Q: What does r²SCAN give for Sr₃Zn₃Al₂ in #63?
A: The C44 is 19.3 GPa, the C55 is 28.5 GPa and the C66 is 23.6 GPa.

Task: estimate the r²SCAN result for Sc₆Co₂In in #71.
Answer: C44 35.9 GPa, C55 47.8 GPa and C66 45.1 GPa

Task: estimate the r²SCAN result for SrScSn in P4/nmm.
Answer: C11 81.5 GPa, C12 19.5 GPa, C13 24.1 GPa, C33 76.3 GPa, C44 26.3 GPa and C66 34.1 GPa

Q: What does r²SCAN give for TiNbZn₂ in #123?
A: The C11 is 197 GPa, the C12 is 100 GPa, the C13 is 106 GPa, the C33 is 189 GPa, the C44 is 120 GPa and the C66 is 38.5 GPa.

Q: What does r2SCAN+U give for NiVF₆ in #2?
A: The C44 is 54.3 GPa, the C55 is 51.8 GPa, the C66 is 40.3 GPa, the C14 is 22.8 GPa, the C15 is 3.2 GPa and the C16 is -1.0 GPa.

Task: estimate the r2SCAN+rVV10 result for C₈H₂₄Cl₆N₂Re in #225 (remark: elastically unstable).
Answer: C11 10.1 GPa, C12 11.3 GPa and C44 -2.2 GPa

Q: What does r²SCAN give for MgGaRhO4 in P4122?
A: The C11 is 310 GPa, the C12 is 141 GPa, the C13 is 150 GPa, the C33 is 307 GPa, the C44 is 89.4 GPa and the C66 is 76.6 GPa.

Task: estimate the r²SCAN result for FePt₅ in #12.
Answer: C11 333 GPa, C12 206 GPa, C13 212 GPa, C22 391 GPa, C23 158 GPa and C33 389 GPa

Task: estimate the r²SCAN result for RuW2Se4 in P-1.
Answer: C24 1.5 GPa, C25 1.2 GPa, C26 -6.9 GPa, C34 -11.6 GPa, C35 4.0 GPa and C36 1.2 GPa

Task: estimate the r2SCAN+rVV10 result for YMnTe₃ in #11.
Answer: C11 67.1 GPa, C12 30.5 GPa, C13 37.6 GPa, C22 88.5 GPa, C23 40.0 GPa and C33 109 GPa

Task: estimate the r²SCAN result for Ba3Sr4Ca5 in P-1.
Answer: C44 8.2 GPa, C55 3.4 GPa, C66 4.0 GPa, C14 -1.1 GPa, C15 2.8 GPa and C16 1.3 GPa

Q: What does r²SCAN give for ordered Sr₀.₅Ca₀.₅CO₃ in #15?
A: The C44 is 24.2 GPa, the C55 is 34.7 GPa, the C66 is 43.3 GPa, the C15 is 7.5 GPa, the C25 is -5.9 GPa and the C35 is 23.0 GPa.

Q: What does r²SCAN give for Er₃NiAl₃Ge₂ in #189?
A: The C11 is 160 GPa, the C12 is 58.6 GPa, the C13 is 64.3 GPa, the C33 is 193 GPa and the C44 is 99.4 GPa.

Task: estimate the r2SCAN+U result for Zn₃Cr₄(PO₄)₆ in #2.
Answer: C44 83.6 GPa, C55 59.8 GPa, C66 59.4 GPa, C14 -11.9 GPa, C15 -12.4 GPa and C16 -1.3 GPa

Task: estimate the r2SCAN+rVV10 result for Bi₂Hg₃S₂Cl₈ in #12.
Answer: C46 4.3 GPa

Task: estimate the r²SCAN result for naldrettite (Pd₂Sb).
Answer: C44 43.9 GPa, C55 52.2 GPa and C66 49.9 GPa